First-principles data

At the WC level, MgMn₄O₈ [R-3m, rhombohedral] shows an E_f of -2.0 eV/atom.

According to MACE-MPA-0 (machine-learned potential), Ti4C3 [R3m] has an E_f of -0.8 eV/atom.